Computed values

| compound | symmetry | system | method | result | experimental value |
|---|---|---|---|---|---|
| TiSn<sub>2</sub>Se<sub>6</sub> | C2/m, no. 12 | under biaxial strain of -1% in the (001) plane | r2SCAN+rVV10 | lattice constant a 13.72 Å; lattice constant b 3.703 Å; lattice constant c 9.138 Å; density 5.634 g/cm³; mean distance to the nearest neighbour 2.629 Å; shortest distance from Sn to its first shell of neighbours 2.672 Å | - |
| ordered GeSe<sub>0.5</sub>Te<sub>0.5</sub> | R3m, no. 160 | under biaxial strain of +3% in the (0001) plane | rev-vdW-DF2 | lattice constant a 4.105 Å; lattice constant c 22.69 Å; density 5.293 g/cm³; mean distance to the nearest neighbour 2.754 Å; shortest distance from Te to its first shell of neighbours 2.829 Å; longest distance from Te to its first shell of neighbours 2.829 Å | - |
| InGaAlN<sub>3</sub> | P6<sub>3</sub>mc, no. 186 | - | DFT-r2SCAN | lattice constant a 3.266 Å; lattice constant c 16.10 Å; density 5.660 g/cm³; mean distance to the nearest neighbour 1.943 Å | - |
| 1T-platinum(IV) sulfide | - | - | HSE06+D3 | lattice constant a 3.531 Å; lattice constant c 5.170 Å; density 7.711 g/cm³; mean distance to the nearest neighbour 2.370 Å; shortest distance from S to its first shell of neighbours 2.370 Å; longest distance from S to its first shell of neighbours 2.370 Å | a = 3.537 Å (CdI2 type), density = 7.83 g/cm³ |